Calculated properties

Crystal & Symmetry & Functional & Remark & E_f [eV/atom] \\
\hline
Br12 Cd1 Cs4 Pb3 & Im-3m, cubic & DFT (LDA) & doubtful: it includes the strain energy of another functional's geometry & -1.5 \\
Co2 Nb2 O9 Sr1 & Cmc21, orthorhombic & PBE+U & - & -2.4 \\
Hg1 Mn2 Se1 Te2 & P3m1, trigonal & SevenNet-0 (machine-learned potential) & not the ground state & -0.2 \\
Ga2 N1 P1 & Cm, monoclinic & PET-MAD-S 1.6 (machine-learned potential) & - & -0.4 \\
Ge1 Pd3 Pt3 Si2 & P-6, hexagonal & RPBE & doubtful: it includes the strain energy of another functional's geometry & -0.6 \\
ZnGeN2 & P-6m2 & r2SCAN+D3(BJ) & doubtful: it includes the strain energy of another functional's geometry & 0.6 \\
Ga1 In3 S1 Se3 & P3m1, trigonal & SevenNet-l3i5+D3(BJ) (machine-learned potential) & - & -0.5 \\
Be1 Cd2 S1 Se2 & Imm2, orthorhombic & DFT-PBE & - & -0.6 \\
Al1 B2 In3 N6 & P31m, trigonal & PET-OMat-S (machine-learned potential) & - & -0.1 \\
Zr2Sn2S5Se3 & Pm & rev-vdW-DF2 & - & -1.0 \\
InGa2Sb3 & P63mc & DFT-PBE & - & -0.1 \\
Cu1 Ge1 O2 & P4/nmm, tetragonal & DFT (LDA) & - & -0.8 \\